DFT (r2SCAN) predicts that substitutional silicon on the phosphorus site (SiP) (site 2 of 3) in Al6AsP5 in Cm (sublattice concentration 1/15) has a lattice parameter along the a axis of 6.772 Å, a lattice parameter b of 11.69 Å, a unit-cell edge length c of 6.782 Å, a mean dopant-site bond length (CN = 4) of 2.426 Å and a change in cell volume per atom of 0.785 %.
DFT (r2SCAN) gives substitutional ruthenium on the tantalum site (RuTa) in trirutile ZnTa2O6 (sublattice concentration 1/8) a lattice parameter along the a axis of 4.725 Å, a unit-cell edge length c of 9.168 Å, a mean dopant-site bond length (CN = 6) of 1.955 Å and a change in cell volume per atom of -0.825 %.
DFT (r2SCAN) predicts that substitutional lead on the antimony site (PbSb) (5-fold site) in Sr2MgIr4Sb3 in P-4m2 (sublattice concentration 1/12) has a lattice parameter along the a axis of 4.383 Å, a unit-cell edge length c of 11.22 Å, a mean dopant-site bond length (CN = 5) of 2.736 Å and a change in cell volume per atom of 0.608 %.
DFT (r2SCAN) gives SrPd4Al8 in C2/m a lattice parameter along the a axis of 10.42 Å, a lattice parameter b of 8.900 Å and a unit-cell edge length c of 5.416 Å.
DFT (r2SCAN) predicts that Ba4Nb2O9 in P63/m has a lattice parameter along the a axis of 6.089 Å and a unit-cell edge length c of 16.55 Å.
DFT (r2SCAN) predicts that CoCu2Al2 in I4mm has a lattice parameter along the a axis of 2.951 Å, a unit-cell edge length c of 14.03 Å, a theoretical density of 6.526 g cm⁻³, an average nearest-neighbour interatomic distance of 2.476 Å and a smallest interatomic separation of 2.414 Å.
DFT (r2SCAN) predicts that Y6ScInN8 in P2/m has a lattice parameter along the a axis of 5.926 Å, a lattice parameter b of 3.414 Å and a unit-cell edge length c of 11.23 Å.
DFT (r2SCAN) gives Ta4Rh3 in P6/mmm a lattice parameter along the a axis of 5.137 Å and a unit-cell edge length c of 4.948 Å.
DFT (r2SCAN) gives substitutional yttrium on the lanthanum site (YLa) in Cs3LaI6 in P4_2/m (sublattice concentration 1/4) a lattice parameter along the a axis of 10.68 Å, a unit-cell edge length c of 8.796 Å, a mean dopant-site bond length (CN = 6) of 3.045 Å and a change in cell volume per atom of -0.984 %.
DFT (r2SCAN) gives substitutional silicon on the arsenic site (SiAs) (site 2 of 2) in Ba2GeAs2 in P2_1/c (sublattice concentration 1/16) a lattice parameter along the a axis of 8.823 Å, a lattice parameter b of 9.762 Å, a unit-cell edge length c of 7.715 Å, a mean dopant–nearest-neighbour distance of 2.312 Å and a change in cell volume per atom of 0.216 %.
DFT (r2SCAN) predicts that Fe substituting for V in VSe in Cmcm (1 in 16) has a lattice parameter along the a axis of 3.830 Å, a lattice parameter b of 6.388 Å, a unit-cell edge length c of 6.024 Å, a mean dopant-site bond length (CN = 6) of 2.638 Å and a change in cell volume per atom of -0.132 %.
DFT (r2SCAN) gives substitutional gallium on the magnesium site (GaMg) in MgO (with 12.5% gallium) a lattice parameter along the a axis of 4.254 Å, a mean dopant-site bond length (CN = 6) of 2.181 Å and a change in cell volume per atom of 4.293 %.
DFT (PBEsol) gives La3Rh2In3 in P-62m a lattice parameter along the a axis of 7.603 Å, a unit-cell edge length c of 3.944 Å, a theoretical density of 8.133 g cm⁻³, an average nearest-neighbour interatomic distance of 2.992 Å and an average nearest-neighbor distance around In (CN = 10) of 3.230 Å.
DFT (r2SCAN) predicts that As substituting for Sn in LaScNi2Sn2 in P-3m1 (12.5% As) has a lattice parameter along the a axis of 4.405 Å, a unit-cell edge length c of 7.333 Å, a mean dopant-site bond length (CN = 10) of 2.844 Å and a change in cell volume per atom of -1.940 %.
rVV10 predicts that In8Te4Se3S in P3m1 has a lattice parameter along the a axis of 4.260 Å and a unit-cell edge length c of 33.88 Å.
hybrid DFT (HSE06) gives substitutional manganese on the silicon site (MnSi) in CaIrO3-type MgSiO3 (sublattice concentration 1/6) a lattice parameter along the a axis of 2.702 Å, a lattice parameter b of 9.104 Å, a unit-cell edge length c of 6.690 Å, a mean dopant-site bond length (CN = 6) of 1.881 Å and a change in cell volume per atom of 1.818 %.